HSE06 gives Li₃CrO₄ (lithium chromate(V)) (Pmn2₁, No. 31) a calculated lowest direct bandgap of 2.41 eV and a density of 2.72 g/cm^3.